First-principles data

Q: What does PBEsol ΔSCF on r2SCAN+rVV10 geometries give for a C atom (bonded to 3 H and N; one of 8 alike) of intact adsorbed Hf(NMe2)4 on bare bixbyite In2O3(111) (coverage 0.56 per nm²) (remark: its lab check passed, but had no case like this)?
A: The core-level C 1s binding energy (from the vacuum level of the adsorbate-free surface, calibrated to one measured line) is 290.80 eV.

Task: estimate the r2SCAN result for gallium substituting for aluminum near the interface of amorphous Al₂O₃ on amorphous InGaZnO₄ (2.0 Å into the amorphous Al2O3 from interface 2, at a site bonded to 4 O, Fermi level at the VBM of amorphous InGaZnO4, against α-Ga and fcc Al) (remark: one site in one model; not checked against measurements).
Answer: formation energy (charge 0) 3.12 eV

Q: What does r2SCAN+rVV10 on r2SCAN geometries give for one impact of a neutral 25 eV Ar atom on hydroxylated monoclinic HfO2(-111), with 2.3 terminal OH and 2.3 bridging OH per nm², after adding 3.1 HF per nm² (incident along the normal, aimed at a point 0.1 Å from the highest Hf atom, on a line that passes 0.69 Å from F 0.3 Å above the top and 0.10 Å from Hf 1.6 Å below the top, slab at 0 K, at the moment of the greatest force on the projectile) (remark: not checked against measurements; one trajectory, not a mean)?
A: The potential energy (relative to the slab at rest and the projectile far away) is 7.45 eV.

Q: What does LDA on r2SCAN+rVV10 geometries give for Mn in place of Ti paired with a vacancy of O at the head-to-tail 90° domain wall on (101) in tetragonal PbTiO3 (charge state 0, defect sites at (0.5, 0.5, 0.5) and (0.5, 0.5, 1) in the non-polar parent cell, 89 Å² of wall per defect) (remark: not checked against measurements; one structure has almost no gap)?
A: The binding energy to the wall (positive if they attract) is 0.084 eV and the size of its energy difference between the two domains is 0.817 eV.

Task: estimate the r2SCAN result for an O atom (bonded to 1 In, 1 Ga and 1 Zn; 2.75 Å from the defect) at an O vacancy holding one H (charge -1; as H on metal; the missing O was bonded to 1 In, 1 Ga and 2 Zn; nearest metals Zn at 1.9 Å, Zn at 2.0 Å, Ga at 2.2 Å, In at 2.2 Å and Ga at 3.4 Å) in a-InGaZnO (In:Ga:Zn = 1:4:1) (remark: not checked against measurements; a learned potential made the glass; metals trap two of the electrons, and in HSE06 such forms are almost never as stable as charge +1; includes a lasting rearrangement of the glass; without the cell's charged background, about 0.2 eV higher per unit of positive charge; with the core hole its sign may differ).
Answer: initial-state O 1s binding-energy shift (relative to its element's mean in the defect-free film) 0.09 eV and initial-state O 1s binding-energy shift (relative to the same atom without the defect) 0.06 eV

Task: estimate the harmonic transition-state theory on rev-vdW-DF2 result for the reaction NiCp2* → Ni(cyclo[CCHCHCHCH])(Cp)* + H* on Ni/Si-terminated NiSi(111) precovered with 7.8 Ni per nm² (in-plane cell area 1.54 nm²) (remark: this method missed its lab check on clean surfaces' barriers; an adsorbate's ring lies on the surface, and has nearly left its metal; the barrier may be far too high, as the path may not begin at the reactant's lowest pose; may be too fast, as any rise to the separated fragments isn't counted).
Answer: log10 of the forward rate constant in s⁻¹ (200 °C) 0.9, log10 of the forward rate constant in s⁻¹ (300 °C) 3.1 and log10 of the forward rate constant in s⁻¹ (400 °C) 4.7

Task: estimate the HSE06-D3(BJ)//r2SCAN+rVV10 result for the reaction H2Se(g) → SeH* + H* (dissociative adsorption; SeH goes to the Si adatom and H to the Si rest atom) at an adatom and the nearest rest atom (bare Si and bare Si) on 2×2 adatom structure of clean Si(111) (A = 1.54 nm² per surface cell) (remark: not checked against measurements; its electronic state is in doubt; the surface has already gained unpaired spins).
Answer: adsorption energy before reaction (negative if bound) -0.58 eV

Task: estimate the LAK on r2SCAN geometries result for a Ga atom (bonded to 4 O; 3.83 Å from the defect) at an O vacancy holding one H (charge +1; as H on metal; the missing O was bonded to 2 Ga and 1 Zn; nearest metals Ga at 1.8 Å, Ga at 1.9 Å, Zn at 2.6 Å, Zn at 2.9 Å and Ga at 3.3 Å) in amorphous Ga-Zn-O with Ga:Zn = 1:1 (remark: such values missed their lab check; a learned potential made the glass).
Answer: quadrupole coupling C_Q of ⁷¹Ga 9.4 MHz

Q: What does r2SCAN give for a N-for-O substitution in A-lanthanum(III) oxide (overall spin moment 1 μB when the defect charge is 0, 0 μB when it is -1) (remark: this method missed its lab check)?
A: The transition level above valence band (0/-1) is 1.60 eV and the transition level below conduction band (0/-1) is 2.62 eV.

Task: estimate the HSE06 on r2SCAN geometries result for an O atom (bonded to 1 In and 2 Ga; 3.02 Å from the defect) at an O vacancy holding one H (charge -1; as H on metal; the missing O was bonded to 3 Ga; nearest metals Ga at 2.0 Å, Ga at 2.0 Å, Ga at 2.6 Å, In at 3.2 Å and Ga at 3.3 Å) in amorphous In-Ga oxide (In:Ga = 1:2) (remark: such values missed their lab check; a learned potential made the glass; metals trap two of the electrons, and in HSE06 such forms are almost never as stable as charge +1).
Answer: quadrupole coupling C_Q of ¹⁷O 5.85 MHz

Q: What does DD-PBE0 give for oxygen interstitial (O_i) in amorphous Ga-Zn oxide with Ga:Zn = 2:1 (remark: a learned potential made the glass; not checked against measurements; a lower hop is often missed)?
A: The standard deviation over sites of the lowest single-hop barrier (charge -2, the spare oxide ion moves on) is 0.40 eV.

Q: What does PBE0-D3(BJ)/SMD//B3LYP-D4 give for HBr attack on an In(OH)₂(H₂O)-SbH₂ cluster representing InSb with In–Sb bond rupture in aqueous medium (3 more waters included explicitly, 1 mol dm⁻³ etchant with its components already associated, metal first takes up the new ligand) (remark: this method missed its lab check; the vibrations don't confirm a saddle; includes the metal's uptake of water; the metal may hold too few waters)?
A: The Gibbs energy of the first transition state relative to the separated reactants (In-Br forms, 25 °C) is -36.0 kJ/mol.

Q: What does r2SCAN ΔSCF on r2SCAN+rVV10 geometries give for a C atom (in C2H3O2; bonded to 2 O and C) of reacted acetic acid (split into C2H3O2 (on Al) and H (on O)) on AlN(0001) with 75% OH and 25% H₂O on the top-layer Al sites (areal coverage of 1.00 per square nanometer) (remark: its lab check passed, but had no case like this; the slab has an unscreened polarization field; the surface is metastable, as it has a lower form; the slab's own field lowers the top's lines by roughly 0.55 eV against the substrate's; other products may be lower; less sure, as electrons probably drifted into a level that the hole pulls down)?
A: The core-level C 1s binding energy (from the vacuum level of the adsorbate-free surface, calibrated to one measured line) is 294.00 eV.

Q: What does RPBE on rescaled PBEsol geometries give for the (311) surface of W [Im-3m] (unreconstructed, vicinal to (211)) (remark: not checked against measurements)?
A: The surface energy is 3.5 J/m2.
In the lab, W (Im-3m) shows a mean surface energy of 2.9 J/m² (crystal-vapor).

Q: What does r2SCAN ΔSCF on r2SCAN+rVV10 geometries give for a surface Ga atom (bonded to 5 O; 4.8 Å below the adsorbate-free surface's top heavy atom) beside the adsorbed product of the step O-H* + O-Ta(NMe2)4* → (O)2Ta(NMe2)3* + HNMe2 (earlier: Ta(NMe2)5 binds at O-H and loses NMe2 as HNMe2) on amorphous InGaZnO₄ surface at a coverage of 6.9 OH per nm² (areal coverage of 0.86 per square nanometer) (remark: its lab check passed, but had no case like this; one small patch, and a learned potential made the glass; the surface is metastable, as it has a lower form; its calibration, in a metal, may not carry over; the product may have lower forms)?
A: The core-level Ga 2p3/2 binding energy (from the vacuum level of the adsorbate-free surface, calibrated to one measured line) is 1121.74 eV.

Task: estimate the optB88-vdW//rev-vdW-DF2 result for Al(CH₃CH(CH₂)CH₃)2(C5H5)_ads → Al(CH₃CH(CH₂)CH₃)2_ads + C5H5_ads on the Al-terminated Ni₂Al₃ (10-11) surface (remark: this method puts whole depositions too far uphill; an adsorbate's ring lies on the surface, and has nearly left its metal).
Answer: reaction energy (each species adsorbed separately) -0.59 eV

Q: What does r2SCAN give for Ge migration by the interstitial mechanism in zinc-blende ZnS [F-43m] (path: the lowest for long-range travel, charge 0) (remark: a rival form or path lies close; not checked against measurements)?
A: The migration volume (positive if pressure raises the barrier) is -4.2 Å³, the slope of the migration barrier with tensile biaxial strain in the (001) plane (minimum over orientations) is 6 meV/%, the slope of the migration barrier with tensile biaxial strain in the (001) plane (maximum over orientations) is 38 meV/%, the slope of the migration barrier with tensile strain under uniaxial stress along [110] (minimum over orientations) is -33 meV/% and the slope of the migration barrier with tensile strain under uniaxial stress along [110] (maximum over orientations) is 72 meV/%.

Task: estimate the r2SCAN+rVV10 result for a C atom (bonded to 3 H and C; C-C 1.54 Å; one of 2 alike) of intact adsorbed AlEt3 on OH-terminated m-ZrO₂(-111) (4.5 bridging OH nm⁻²) (areal coverage of 0.75 per square nanometer) (remark: a bond of the surface opens).
Answer: shortest bond length C-H 1.09 Å, longest bond length C-H 1.10 Å and height above the adsorbate-free surface's top heavy atom 3.9 Å

Task: estimate the r2SCAN+rVV10 result for the reaction P-O + CH3OH → P-OCH3 + H-O of one molecule with one P-O bond in phosphosilicate glass with one P to eight Si (modelled as Si32P4O74) (at one 1.59 Å bond picked for a low product, with the attacked P bonded to 4 O, and the leaving O to 2 P at an angle of 132° to the bond) (remark: this method missed its lab check on reaction energies; the glass is a bond-switching model).
Answer: reaction energy (from the free gas and the empty glass, negative if favourable) -0.93 eV

Task: estimate the r2SCAN ΔSCF on r2SCAN+rVV10 geometries result for a Ta atom (in F4Ta; bonded to 4 F, and to 2 Si of the surface) of reacted TaF5 (split into F4Ta (on Si and Ti) and F (on Ti)) on bare C54-TiSi2(001) (coverage 0.64 per nm²) (remark: its lab check passed, but had no case like this; the thin slab distorts; the surface is metastable, as it has a lower form; its calibration, in a metal, may not carry over; other products may be lower; less sure for a transition metal in a compound).
Answer: core-level Ta 4f7/2 binding energy (from the Fermi level, calibrated to one measured line) 24.54 eV

Q: What does RPBE//r2SCAN+rVV10 give for the reaction GaCl3(g) → GaCl2* + Cl* (dissociative adsorption; GaCl2 goes to the P atom and Cl to the In atom) at two top atoms that face each other across a trough (bare In and bare P) on clean (110)-oriented InP surface (A = 1.47 nm² per surface cell) (remark: not checked against measurements)?
A: The adsorption energy before reaction (negative if bound) is -1.28 eV and the reaction energy (from the separated reactants to the product, at the best site found) is 0.16 eV.

Task: estimate the DD-RSH-CAM result for a Ru-for-Ga substitution in luzonite Ga₀.₇₅Al₀.₂₅As [P-43m] (ordered alloy).
Answer: zero phonon line (hole capture at charge -1) 1.11 eV, relaxation energy (hole capture at charge -1) 0.21 eV, mean phonon energy (hole capture at charge -1) 24 meV, lower bound on the Huang Rhys factor (hole capture at charge -1) 9.1, classical barrier to nonradiative capture (hole capture at charge -1) 0.94 eV and emission peak if radiative (hole capture at charge -1) 0.90 eV

Task: estimate the r2SCAN+rVV10 on r2SCAN geometries result for a single interstitial W atom in a-Al₃O₃N (charge q = +3, average of all cells) (remark: not checked against measurements; a learned potential made the glass; an electronic state is unsure).
Answer: barrier to migrate 10 Å from its lowest site 5.16 eV

Task: estimate the LC-ωPBE-D3(BJ)/SMD//B3LYP-D4 result for the aqueous peroxyacetic-acid/HF oxidation of the Ge-Si bond in Ge(OH)₃-SiH₃ (a SiGe cluster model) (multi-step oxidation pathway, 3 extra explicit waters, 1 mol L⁻¹ pre-associated etchant) (remark: this method missed its lab check; ωB97M-V's barriers for Ge and SiGe are far above those from measured etch rates).
Answer: Gibbs energy barrier at 25 °C (largest rise from the reactants or any minimum reached first, even off the path) 79.8 kJ/mol and log10 of the Eyring rate per bond in s⁻¹ (25 °C, 1 mol/L of preassociated etchant) -1.2